Relaxed structures from a DFT study of a Si dangling bond (backed by one Ge, one O and one Si) near the interface of HfO2/SiO2 on Si0.5Ge0.5(001) strained to Si

They can include metastable forms and reference structures, such as a clean host or a free molecule. Learned potentials proposed many of the starting structures, and made any amorphous part.

A reaction's end (Ge40H6Hf33O131Si82), relaxed in r2SCAN:
292
Lattice="10.8885 0 0 0 10.8885 0 1.0953 -0.3708 38.3968" pbc="T T T"
O 2.839 2.725 0.014
O 8.296 8.105 0.064
Si 4.028 3.836 0.179
Si 1.951 7.022 0.248
Si 9.455 9.243 0.15
Si 4.018 9.404 0.238
Si 1.584 1.72 0.277
Si 7.476 1.788 0.429
Si 9.107 3.597 0.447
Si 7.197 6.949 0.361
Si 2.816 0.066 1.5
Si 0.192 8.081 1.452
Ge 5.586 8.203 1.548
Si 8.466 0.021 1.572
Si 5.638 2.723 1.554
Si 3.014 5.465 1.587
Ge 0.061 2.775 1.686
Si 8.294 5.389 1.691
Si 4.239 1.355 2.917
Si 9.748 6.767 2.949
Ge 1.526 9.494 2.896
Ge 1.54 4.174 2.99
Ge 4.302 6.817 3.042
Ge 7.004 9.583 2.952
Ge 9.736 1.297 3.116
Ge 6.916 4.067 3.076
Si 2.903 2.721 4.313
Si 8.372 8.15 4.305
Si 5.572 0.004 4.354
Si 8.345 2.713 4.429
Si 0.158 5.47 4.419
Si 2.909 8.203 4.367
Ge 5.621 5.462 4.508
Ge 0.242 10.818 4.461
Ge 6.965 1.338 5.771
Ge 1.601 1.389 5.813
Ge 4.176 4.068 5.809
Si 9.71 4.077 5.801
Ge 1.558 6.827 5.771
Ge 7.054 6.856 5.834
Si 4.26 9.532 5.785
Ge 9.661 9.482 5.801
Si 2.942 0.002 7.202
Si 8.342 0.006 7.182
Ge 5.605 2.719 7.195
Si 11.047 2.714 7.196
Si 8.384 5.433 7.206
Si 2.889 5.483 7.204
Ge 11.062 8.146 7.224
Si 5.605 8.18 7.2
Si 9.686 1.348 8.576
Ge 4.257 1.365 8.643
Ge 1.544 4.096 8.581
Ge 6.988 4.098 8.61
Si 4.263 6.8 8.591
Ge 1.557 9.546 8.611
Ge 7.011 9.526 8.594
Ge 9.687 6.789 8.658
Ge 5.669 0.012 10.045
Si 10.995 -0.027 9.973
Si 8.335 2.686 9.978
Si 2.937 2.797 10.002
Si 5.588 5.441 10.002
Si 2.938 8.162 9.982
Si 8.349 8.186 10.042
Ge 11.073 5.424 10.067
Ge 1.539 1.36 11.245
Ge 9.616 4.055 11.417
Ge 1.584 6.844 11.432
Ge 6.964 6.796 11.399
Ge 4.291 9.505 11.417
Ge 7.029 1.38 11.506
Si 4.292 4.107 11.455
Si 9.678 9.532 11.452
Si 2.917 0.077 12.652
Ge 11.04 2.63 12.714
Si 2.968 5.503 12.827
Si 8.295 5.456 12.826
Si 11.051 8.18 12.81
Si 8.332 -0.059 12.921
Si 5.617 2.738 12.884
Ge 5.661 8.162 12.916
Ge 1.546 4.066 14.022
Ge 1.61 9.6 14.048
Si 4.238 1.304 14.161
Si 9.688 6.811 14.169
Ge 9.739 1.278 14.265
Ge 6.959 4.112 14.323
Ge 4.2 6.869 14.385
Ge 7.025 9.514 14.482
Si 2.635 2.503 15.377
Si 10.894 5.214 15.356
Si 0.54 0.184 15.525
Si 8.698 2.97 15.502
Si 3.26 8.782 15.538
Si 5.048 10.431 15.523
Si 5.836 5.764 15.661
Si 8.255 7.824 15.772
O 1.562 1.394 15.927
O 9.811 4.1 15.958
O 7.05 6.771 16.083
H 0.758 5.864 16.45
O 3.098 3.296 16.721
O 8.167 2.204 16.842
H 5.287 0.025 16.914
O 11.206 10.267 16.939
O 2.495 8.676 17.015
O 5.12 5.417 17.079
O 8.948 8.055 17.252
Si 1.294 9.363 17.888
O 6.499 3.565 18.247
Si 7.876 2.721 18.348
Si 2.615 3.358 18.267
O 10.053 5.893 18.326
O 1.092 3.961 18.378
Si 5.324 4.649 18.476
Si 9.809 7.483 18.517
O 11.244 8.229 18.556
O 9.256 3.452 18.827
O 2.7 1.872 18.877
O 3.838 4.189 18.968
Si 10.534 4.475 18.972
O 1.977 10.242 19.061
O 7.463 1.501 19.298
O 5.944 5.583 19.644
Si 2.094 0.759 19.863
O 9.021 7.735 19.944
O 0.598 1.296 20.227
O 6.698 10.071 20.311
O 10.768 4.721 20.542
Si 7.561 0.547 20.585
O 9.159 0.266 20.758
Si 6.415 5.19 21.146
O 2.967 0.595 21.208
Si 10.416 1.042 21.385
O 7.864 4.534 21.397
Si 9.228 7.993 21.54
Hf 6.032 8.803 21.644
O 5.32 4.151 21.78
O 6.418 6.664 21.847
O 10.405 8.952 21.889
O 7.111 1.211 21.979
O 3.29 5.758 21.989
O 10.055 2.422 22.233
Hf 9.752 4.471 22.153
O 4.179 8.235 22.204
O 9.353 6.584 22.397
O 7.895 8.576 22.378
O 2.879 3.147 22.504
Si 3.921 4.366 22.528
O 1.582 7.696 22.47
O 11.065 0.282 22.664
Si 3.046 7.186 22.692
O 5.425 10.281 22.904
Hf 3.178 1.039 23.123
Hf 0.72 9.233 23.44
O 11.322 4.818 23.472
O 2.61 9.957 23.612
Hf 7.619 6.645 23.663
Hf 6.608 0.855 23.868
O 4.934 1.966 23.912
O 1.615 1.815 24.064
O 6.504 5.017 24.148
O 3.87 4.605 24.184
Hf 10.461 1.545 24.287
O 8.435 1.989 24.336
O 8.891 4.87 24.276
O 3.379 7.21 24.367
O 5.914 7.624 24.366
Hf 4.468 9.197 24.448
Hf 1.873 3.831 24.503
O 11.49 7.827 24.976
Hf 10.459 6.032 25.067
O 8.761 7.454 25.123
O 10.656 10.603 25.054
O 6.248 10.152 25.221
Hf 7.53 3.613 25.34
Hf 5.073 5.931 25.311
O 3.744 0.343 25.376
O 11.027 3.08 25.587
O 1.413 5.483 25.792
O 6.609 1.677 25.877
Hf 4.573 2.207 26.051
O 2.745 3.014 26.231
O 5.615 4.018 26.257
Hf 2.186 7.322 26.327
O 3.742 8.777 26.345
O 6.728 6.276 26.658
O 3.794 6.032 26.831
O 9.825 5.999 26.942
O 8.629 9.763 26.856
Hf 6.846 -0.249 27.088
Hf 8.328 7.582 27.122
Hf 10.547 10.427 27.107
O 1.481 0.779 27.172
O 8.018 3.762 27.234
O 1.303 9.123 27.183
Hf 3.048 10.478 27.219
O 9.945 1.458 27.349
Hf 0.97 2.721 27.49
O 4.711 0.893 27.678
O 6.507 8.824 27.892
Hf 6.535 4.922 28.229
O 1.974 6.908 28.381
O 9.998 7.94 28.362
O 7.289 1.132 28.52
O 10.412 3.917 28.532
O 2.264 3.809 28.65
Hf 8.896 2.501 28.69
O 4.933 3.667 28.787
Hf 3.408 5.482 28.814
O 8.06 6.159 28.88
Hf 9.997 5.861 29.093
O 5.253 6.404 29.18
O 2.829 9.686 29.169
O 10.644 10.34 29.187
Hf 0.868 8.517 29.29
Hf 5.618 1.867 29.54
O 0.959 1.88 29.65
O 7.324 3.467 29.739
Hf 5.784 8.347 29.733
O 5.424 10.499 29.992
O 3.746 1.504 30.233
O 11.146 6.942 30.436
Hf 2.387 2.988 30.535
O 9.309 1.882 30.588
O 7.443 8.219 30.641
O 2.961 5.129 30.706
Hf 3.601 10.354 30.842
Hf 10.927 0.517 30.883
O 9.568 4.688 31.072
O 0.989 9.403 31.18
O 4.476 8.516 31.284
O 5.879 2.475 31.583
Hf 7.968 3.244 31.715
O 1.937 0.949 31.913
O 1.094 3.732 31.962
Si 7.825 8.384 32.199
Si 10.619 4.539 32.285
O 3.537 3.398 32.399
O 7.091 4.9 32.411
O 9.288 7.844 32.446
Hf 11.288 7.906 32.471
O 9.979 0.139 32.635
O 2.455 7.266 32.625
O 7.59 9.936 32.596
Si 4.849 2.602 32.845
Hf 2.571 5.252 32.776
O 7.857 1.698 32.947
O 11.286 5.845 32.951
O 6.65 7.57 33.046
O 3.093 9.861 32.972
Si 8.49 0.252 33.231
O 4.257 1.109 33.24
Si 2.698 0.502 33.293
O 4.781 6.021 33.29
O 9.802 3.607 33.379
Si 6.428 5.95 33.409
Hf 4.156 8.05 33.395
H 5.167 -0.302 34.144
O 5.453 3.315 34.183
O 11.205 8.73 34.276
O 5.375 9.662 34.377
H 6.34 9.622 34.451
O 1.909 0.801 34.631
O 2.472 5.166 34.741
O 7.2 5.825 34.842
O 8.227 0.036 34.851
Si 10.005 3.437 35.039
O 3.406 7.591 35.181
O 11.523 2.896 35.41
O 8.814 2.482 35.542
O 9.648 4.903 35.597
O 9.257 7.463 35.57
O 3.501 2.531 35.665
Si 5.123 2.797 35.709
Si 10.766 8.117 35.693
O 6.201 1.55 35.814
Si 1.964 1.961 35.77
Si 8.501 6.047 35.799
Si 2.437 6.413 35.768
Si 7.819 1.238 35.865
O 11.809 6.929 36.035
O 5.47 3.772 36.969
O 10.837 9.183 36.952
O 1.876 1.246 37.222
O 2.846 5.847 37.242
O 7.891 5.952 37.302
O 8.149 0.779 37.367
H 5.728 9.585 37.398
H 10.675 3.644 37.511
O 3.999 7.91 38.213

A reaction's end (Ge40H6Hf33O131Si82), relaxed in r2SCAN:
292
Lattice="10.8885 0 0 0 10.8885 0 1.0953 -0.3708 38.3968" pbc="T T T"
O 2.847 2.738 0.005
O 8.305 8.106 0.063
Si 9.457 9.251 0.147
Si 4.035 3.849 0.167
Si 1.983 7.034 0.242
Si 4.062 9.401 0.245
Si 1.587 1.738 0.264
Si 7.47 1.782 0.423
Si 9.109 3.59 0.433
Si 7.203 6.95 0.355
Si 0.21 8.091 1.436
Si 2.822 0.069 1.476
Si 5.64 2.729 1.548
Si 8.466 0.021 1.572
Si 3.023 5.468 1.588
Ge 5.602 8.191 1.571
Ge 0.064 2.777 1.682
Si 8.302 5.386 1.677
Si 4.241 1.353 2.905
Si 9.762 6.768 2.932
Ge 1.54 9.501 2.887
Ge 1.545 4.176 2.986
Ge 7.017 9.579 2.96
Ge 9.742 1.298 3.112
Ge 6.926 4.068 3.069
Ge 4.311 6.808 3.053
Si 5.576 0.006 4.348
Si 2.911 2.721 4.307
Si 8.39 8.148 4.301
Si 8.352 2.714 4.425
Si 0.165 5.473 4.413
Si 2.916 8.205 4.364
Ge 5.63 5.453 4.512
Ge 0.25 10.817 4.455
Ge 6.971 1.339 5.767
Ge 1.607 1.39 5.807
Ge 4.182 4.062 5.809
Si 9.716 4.08 5.795
Ge 1.564 6.829 5.767
Ge 7.064 6.856 5.828
Si 4.267 9.534 5.781
Ge 9.673 9.481 5.8
Si 2.947 0.003 7.198
Si 8.349 0.005 7.177
Ge 5.612 2.716 7.196
Si 11.054 2.716 7.19
Si 8.392 5.434 7.203
Si 2.896 5.483 7.199
Ge 11.071 8.146 7.224
Si 5.613 8.18 7.194
Si 9.692 1.349 8.571
Ge 4.262 1.364 8.642
Ge 1.55 4.097 8.577
Ge 6.994 4.099 8.607
Si 4.27 6.801 8.585
Ge 1.565 9.547 8.61
Ge 7.017 9.527 8.589
Ge 9.694 6.789 8.656
Ge 5.675 0.011 10.042
Si 11.001 -0.026 9.97
Si 8.341 2.687 9.975
Si 2.942 2.797 9.999
Si 5.594 5.442 9.998
Si 2.945 8.162 9.979
Si 8.355 8.187 10.039
Ge 11.079 5.424 10.064
Ge 1.543 1.361 11.243
Ge 9.621 4.056 11.414
Ge 1.59 6.845 11.429
Ge 6.969 6.797 11.395
Ge 4.297 9.505 11.415
Si 9.683 9.533 11.449
Ge 7.034 1.381 11.502
Si 4.296 4.108 11.452
Si 2.922 0.077 12.65
Ge 11.044 2.631 12.713
Si 2.973 5.503 12.825
Si 8.3 5.457 12.822
Si 11.056 8.18 12.806
Si 8.336 -0.058 12.918
Si 5.622 2.738 12.881
Ge 5.666 8.162 12.914
Ge 1.549 4.067 14.02
Ge 1.614 9.601 14.045
Si 4.242 1.306 14.159
Si 9.692 6.812 14.167
Ge 9.742 1.279 14.263
Ge 6.963 4.113 14.319
Ge 4.204 6.87 14.382
Ge 7.029 9.515 14.48
Si 2.638 2.503 15.375
Si 10.897 5.215 15.354
Si 0.543 0.184 15.522
Si 8.7 2.971 15.5
Si 3.264 8.783 15.536
Si 5.052 10.432 15.52
Si 5.84 5.764 15.658
Si 8.258 7.825 15.769
O 1.566 1.393 15.925
O 9.815 4.101 15.957
O 7.053 6.771 16.082
H 0.76 5.865 16.45
O 3.098 3.295 16.721
O 8.167 2.208 16.84
H 5.292 0.026 16.912
O 11.208 10.268 16.935
O 2.498 8.678 17.013
O 5.123 5.415 17.075
O 8.95 8.057 17.25
Si 1.297 9.363 17.886
Si 7.875 2.721 18.346
Si 2.614 3.36 18.267
O 6.497 3.564 18.25
O 10.052 5.895 18.326
O 1.091 3.963 18.377
Si 5.323 4.65 18.474
Si 9.81 7.486 18.515
O 11.246 8.229 18.554
O 9.255 3.454 18.826
O 2.695 1.876 18.88
O 3.836 4.192 18.966
Si 10.532 4.477 18.971
O 1.977 10.243 19.06
O 7.465 1.5 19.295
O 5.942 5.586 19.641
Si 2.09 0.76 19.863
O 9.022 7.74 19.943
O 0.593 1.293 20.227
O 6.69 10.075 20.313
O 10.765 4.723 20.542
Si 7.555 0.549 20.585
O 9.153 0.265 20.763
Si 6.411 5.193 21.144
O 2.961 0.597 21.209
Si 10.411 1.042 21.386
O 7.859 4.537 21.397
Si 9.225 7.996 21.538
Hf 6.025 8.806 21.646
O 5.315 4.155 21.779
O 6.411 6.666 21.846
O 10.401 8.954 21.894
O 7.103 1.216 21.977
O 3.286 5.763 21.993
O 10.051 2.425 22.232
Hf 9.748 4.473 22.151
O 4.171 8.239 22.205
O 9.349 6.586 22.394
O 7.89 8.579 22.375
O 2.876 3.151 22.504
Si 3.917 4.371 22.528
O 1.575 7.697 22.479
O 11.058 0.283 22.667
Si 3.041 7.191 22.697
O 5.418 10.286 22.907
Hf 3.174 1.042 23.123
Hf 0.716 9.237 23.445
O 11.318 4.823 23.47
O 2.606 9.961 23.615
Hf 7.614 6.648 23.66
Hf 6.604 0.859 23.866
O 4.929 1.969 23.913
O 1.61 1.819 24.061
O 6.498 5.021 24.147
O 3.866 4.61 24.184
Hf 10.457 1.545 24.288
O 8.432 1.991 24.335
O 8.887 4.875 24.275
O 3.375 7.217 24.373
O 5.909 7.629 24.364
Hf 1.869 3.834 24.5
Hf 4.463 9.203 24.454
O 11.488 7.835 24.985
Hf 10.457 6.039 25.062
O 8.759 7.463 25.114
O 10.658 10.606 25.061
O 6.244 10.157 25.222
Hf 7.529 3.617 25.339
Hf 5.068 5.936 25.311
O 3.739 0.346 25.381
O 11.022 3.083 25.585
O 1.407 5.488 25.793
O 6.606 1.682 25.875
Hf 4.568 2.21 26.049
O 2.741 3.016 26.224
O 5.614 4.022 26.257
Hf 2.181 7.326 26.335
O 3.741 8.782 26.356
O 6.726 6.283 26.65
O 3.786 6.034 26.833
O 9.815 6.003 26.936
O 8.626 9.777 26.85
Hf 6.842 -0.236 27.087
Hf 8.324 7.596 27.111
Hf 10.546 10.426 27.115
O 1.479 0.783 27.173
O 8.022 3.767 27.231
O 1.306 9.127 27.194
Hf 3.044 10.483 27.23
O 9.947 1.46 27.358
Hf 0.963 2.722 27.483
O 4.716 0.897 27.677
O 6.517 8.825 27.886
Hf 6.535 4.925 28.218
O 9.999 7.954 28.345
O 1.968 6.911 28.395
O 7.291 1.142 28.519
O 10.415 3.922 28.527
O 2.267 3.799 28.641
Hf 8.902 2.503 28.703
O 4.93 3.677 28.78
Hf 3.404 5.48 28.815
O 8.049 6.181 28.874
Hf 9.981 5.863 29.078
O 5.248 6.398 29.173
O 2.797 9.729 29.191
O 10.646 10.341 29.2
Hf 0.86 8.52 29.304
Hf 5.622 1.888 29.532
O 0.949 1.876 29.669
O 7.325 3.48 29.728
Hf 5.786 8.338 29.717
O 5.432 10.496 29.988
O 3.752 1.518 30.219
O 11.092 6.948 30.44
Hf 2.38 2.98 30.523
O 9.303 1.89 30.598
O 2.923 5.125 30.7
O 7.403 8.211 30.693
Hf 3.626 10.372 30.847
Hf 10.927 0.499 30.907
O 9.562 4.676 31.06
O 4.424 8.483 31.217
O 0.948 9.371 31.212
O 5.877 2.515 31.565
Hf 7.954 3.256 31.718
O 1.975 0.864 31.921
O 1.078 3.698 31.975
Si 10.601 4.514 32.279
Si 7.733 8.412 32.262
O 3.526 3.394 32.386
O 7.099 4.939 32.398
O 9.194 7.854 32.527
Hf 11.188 7.881 32.47
O 9.906 0.098 32.595
O 2.416 7.228 32.587
O 7.484 9.962 32.63
Si 4.854 2.616 32.837
Hf 2.54 5.2 32.778
O 11.257 5.825 32.944
O 7.834 1.718 32.955
O 3.233 9.851 33.036
O 6.521 7.599 33.078
Si 8.433 0.254 33.237
O 4.284 1.134 33.211
O 4.743 5.952 33.25
Si 2.771 0.492 33.317
Hf 4.081 7.966 33.29
O 9.777 3.596 33.378
Si 6.392 5.946 33.411
O 5.455 3.346 34.169
O 11.212 8.725 34.266
O 1.929 0.823 34.617
O 2.449 5.182 34.74
O 7.193 5.846 34.83
O 8.293 0.076 34.862
Si 10.003 3.455 35.04
O 3.444 7.58 35.134
O 11.529 2.919 35.38
O 8.825 2.515 35.597
O 9.651 4.931 35.574
O 9.268 7.475 35.574
O 3.508 2.56 35.65
Si 5.132 2.818 35.696
Si 10.771 8.136 35.695
O 6.221 1.592 35.808
Si 1.972 1.992 35.751
Si 8.495 6.067 35.789
Si 2.455 6.433 35.762
Si 7.827 1.259 35.856
O 11.84 6.974 36.05
H 3.111 9.528 36.438
H 2.558 10.001 36.584
O 10.822 9.207 36.948
O 5.468 3.797 36.96
O 1.859 1.308 37.216
O 2.881 5.87 37.229
O 7.894 5.96 37.294
O 5.837 9.571 37.253
H 6.6 10.156 37.346
O 8.1 0.751 37.368
H 10.683 3.638 37.499
O 4.066 7.9 38.216

A reaction's end (Ge40H6Hf33O131Si82), relaxed in HSE06:
292
Lattice="10.8885 0 0 0 10.8885 0 1.0953 -0.3708 38.3968" pbc="T T T"
O 2.839 2.714 0.034
O 8.293 8.109 0.082
Si 4.02 3.83 0.176
Si 9.45 9.244 0.154
Si 1.581 1.716 0.282
Si 1.938 7.023 0.252
Si 3.997 9.401 0.275
Si 7.196 6.95 0.355
Si 7.472 1.793 0.456
Si 9.095 3.598 0.466
Si 2.806 0.076 1.518
Si 0.184 8.082 1.457
Si 8.464 0.019 1.58
Si 5.628 2.728 1.563
Si 3.006 5.463 1.581
Ge 5.588 8.2 1.551
Ge 0.056 2.775 1.688
Si 8.286 5.395 1.696
Si 4.237 1.359 2.926
Ge 1.518 9.492 2.902
Ge 1.535 4.177 2.988
Ge 4.293 6.814 3.04
Si 9.742 6.769 2.951
Ge 7 9.586 2.956
Ge 9.734 1.296 3.12
Ge 6.908 4.072 3.08
Si 2.897 2.725 4.314
Si 8.367 8.15 4.304
Si 5.566 0.005 4.356
Si 8.342 2.718 4.426
Si 0.15 5.47 4.418
Si 2.906 8.205 4.368
Ge 5.614 5.466 4.512
Ge 0.239 10.819 4.467
Ge 6.962 1.341 5.768
Ge 1.598 1.393 5.816
Ge 4.168 4.071 5.811
Si 9.705 4.079 5.799
Ge 1.552 6.828 5.768
Ge 7.05 6.859 5.836
Si 4.256 9.534 5.785
Ge 9.654 9.483 5.802
Si 2.94 0.004 7.2
Si 8.338 0.011 7.18
Ge 5.601 2.721 7.192
Si 11.041 2.718 7.193
Si 8.382 5.434 7.204
Si 2.884 5.487 7.204
Ge 11.057 8.147 7.222
Si 5.599 8.184 7.198
Ge 4.253 1.368 8.642
Si 9.682 1.351 8.572
Ge 1.538 4.099 8.578
Ge 6.984 4.1 8.607
Si 4.259 6.803 8.587
Ge 1.554 9.548 8.608
Ge 7.007 9.53 8.59
Ge 9.684 6.79 8.657
Ge 5.667 0.015 10.042
Si 10.989 -0.024 9.965
Si 8.332 2.688 9.974
Si 2.933 2.802 9.997
Si 5.582 5.445 9.994
Si 2.937 8.165 9.977
Si 8.345 8.191 10.036
Ge 11.071 5.426 10.066
Ge 1.534 1.363 11.236
Si 4.287 4.112 11.447
Ge 9.612 4.058 11.413
Ge 1.583 6.849 11.428
Ge 6.958 6.801 11.389
Ge 4.29 9.507 11.414
Si 9.674 9.536 11.443
Ge 7.026 1.384 11.504
Si 2.915 0.083 12.643
Ge 11.035 2.629 12.707
Si 2.971 5.509 12.82
Si 8.29 5.463 12.814
Si 11.044 8.185 12.799
Si 8.33 -0.06 12.913
Si 5.609 2.743 12.874
Ge 5.66 8.164 12.912
Ge 1.544 4.071 14.008
Ge 1.608 9.604 14.034
Si 4.233 1.309 14.151
Si 9.681 6.817 14.156
Ge 9.734 1.277 14.258
Ge 6.953 4.12 14.305
Ge 4.201 6.873 14.383
Ge 7.025 9.514 14.474
Si 10.884 5.217 15.335
Si 2.631 2.508 15.368
Si 0.541 0.188 15.514
Si 8.688 2.976 15.485
Si 3.261 8.79 15.523
Si 5.048 10.436 15.504
Si 5.842 5.767 15.657
Si 8.256 7.827 15.768
O 1.558 1.399 15.904
O 9.8 4.106 15.925
O 7.052 6.776 16.073
H 0.74 5.862 16.436
O 3.084 3.296 16.714
O 8.153 2.221 16.825
H 5.288 0.026 16.895
O 11.216 10.274 16.926
O 2.503 8.689 17
O 5.14 5.406 17.075
O 8.953 8.056 17.244
Si 1.304 9.373 17.874
Si 7.877 2.722 18.337
Si 2.607 3.366 18.259
O 6.488 3.547 18.264
O 10.067 5.907 18.326
O 1.09 3.976 18.373
Si 5.324 4.643 18.475
Si 9.819 7.495 18.51
O 11.252 8.241 18.537
O 9.25 3.472 18.798
O 2.682 1.886 18.874
O 3.833 4.194 18.951
Si 10.531 4.485 18.966
O 1.986 10.251 19.045
O 7.496 1.491 19.282
O 5.942 5.574 19.644
Si 2.089 0.763 19.855
O 9.042 7.752 19.939
O 0.59 1.278 20.223
O 6.697 10.076 20.299
O 10.749 4.71 20.537
Si 7.562 0.546 20.575
O 9.156 0.26 20.771
Si 6.407 5.19 21.149
O 2.963 0.609 21.195
Si 10.415 1.036 21.387
O 7.85 4.535 21.41
Si 9.229 7.99 21.538
Hf 6.029 8.802 21.627
O 5.308 4.161 21.785
O 6.407 6.664 21.843
O 10.396 8.942 21.921
O 7.101 1.213 21.961
O 3.284 5.768 22.002
O 10.058 2.418 22.23
Hf 9.743 4.469 22.154
O 4.185 8.238 22.206
O 9.343 6.577 22.384
O 7.888 8.565 22.36
O 2.875 3.162 22.513
Si 3.915 4.379 22.537
O 1.591 7.712 22.476
O 11.064 0.281 22.665
Si 3.051 7.198 22.7
O 5.447 10.267 22.902
Hf 3.164 1.047 23.113
O 11.305 4.814 23.478
Hf 0.727 9.239 23.45
O 2.621 9.967 23.606
Hf 7.613 6.647 23.658
Hf 6.608 0.86 23.852
O 4.921 1.95 23.899
O 1.608 1.826 24.052
O 3.869 4.613 24.189
O 6.504 5.023 24.16
Hf 10.462 1.552 24.284
O 8.432 1.997 24.332
O 8.885 4.876 24.273
O 3.384 7.222 24.371
O 5.915 7.621 24.377
Hf 1.868 3.838 24.509
Hf 4.475 9.204 24.451
O 11.491 7.833 24.983
Hf 10.454 6.038 25.066
O 8.759 7.447 25.119
O 10.662 10.617 25.058
O 6.253 10.168 25.217
Hf 7.526 3.619 25.349
Hf 5.076 5.93 25.324
O 3.743 0.342 25.386
O 11.032 3.076 25.59
O 1.407 5.493 25.785
O 6.602 1.69 25.854
Hf 4.567 2.203 26.032
O 2.741 3.014 26.223
O 5.612 4.018 26.263
Hf 2.19 7.326 26.333
O 3.738 8.786 26.345
O 6.73 6.277 26.67
O 3.791 6.04 26.838
O 9.815 6.001 26.941
O 8.637 9.764 26.858
Hf 6.857 -0.24 27.08
Hf 8.334 7.583 27.122
Hf 10.558 10.434 27.111
O 1.487 0.779 27.182
O 8.01 3.765 27.245
O 1.312 9.129 27.191
Hf 3.053 10.479 27.233
O 9.953 1.461 27.362
Hf 0.971 2.719 27.497
O 4.715 0.913 27.671
O 6.51 8.841 27.889
Hf 6.542 4.933 28.244
O 1.98 6.911 28.382
O 10.01 7.933 28.355
O 7.285 1.145 28.508
O 10.412 3.92 28.533
O 2.27 3.804 28.649
Hf 8.898 2.505 28.697
O 4.939 3.7 28.813
Hf 3.419 5.483 28.824
O 8.063 6.177 28.891
Hf 9.999 5.865 29.087
O 5.255 6.425 29.192
O 2.832 9.696 29.186
O 10.658 10.334 29.185
Hf 0.875 8.514 29.291
Hf 5.615 1.875 29.533
O 0.951 1.882 29.666
O 7.329 3.463 29.744
Hf 5.804 8.375 29.738
O 5.422 10.511 29.98
O 3.745 1.514 30.225
O 11.138 6.94 30.432
Hf 2.383 2.99 30.535
O 9.3 1.864 30.587
O 7.483 8.343 30.624
O 2.925 5.13 30.701
Hf 10.924 0.498 30.888
Hf 3.614 10.372 30.857
O 9.574 4.656 31.094
O 0.975 9.386 31.182
O 4.498 8.537 31.293
O 5.894 2.449 31.579
Hf 7.97 3.214 31.722
O 1.934 0.912 31.918
O 1.106 3.713 31.989
Si 7.826 8.391 32.197
Si 10.627 4.516 32.301
O 3.568 3.42 32.37
O 7.08 4.845 32.438
O 9.288 7.857 32.44
Hf 11.28 7.89 32.469
O 9.931 0.078 32.603
O 2.454 7.246 32.618
O 7.525 9.895 32.734
Si 4.852 2.584 32.831
Hf 2.575 5.235 32.783
O 11.287 5.833 32.943
O 6.654 7.507 32.941
O 7.866 1.677 32.963
O 3.116 9.846 32.979
O 4.238 1.112 33.185
Si 8.476 0.23 33.264
Si 2.719 0.486 33.299
O 4.781 6.011 33.314
O 9.826 3.589 33.407
Si 6.429 5.93 33.4
Hf 4.139 8.033 33.383
O 5.444 3.278 34.184
O 11.207 8.709 34.281
H 6.309 9.682 34.365
O 1.916 0.793 34.629
O 2.454 5.176 34.748
O 5.449 9.337 34.653
O 7.208 5.852 34.832
O 8.277 0.058 34.892
Si 10.018 3.439 35.063
O 3.376 7.604 35.183
O 11.529 2.882 35.442
O 8.822 2.503 35.58
O 9.651 4.91 35.603
O 9.258 7.468 35.583
H 5.388 9.369 35.616
O 3.505 2.506 35.678
Si 5.125 2.771 35.71
Si 10.766 8.116 35.701
O 6.221 1.549 35.844
Si 1.97 1.94 35.777
Si 8.502 6.053 35.796
Si 2.424 6.421 35.771
Si 7.838 1.253 35.891
O 11.799 6.931 36.061
O 5.457 3.756 36.97
O 10.833 9.182 36.961
O 1.888 1.22 37.227
O 2.844 5.861 37.244
O 7.89 5.96 37.297
O 8.155 0.791 37.394
H 5.689 9.586 37.413
H 10.65 3.64 37.525
O 3.982 7.92 38.231
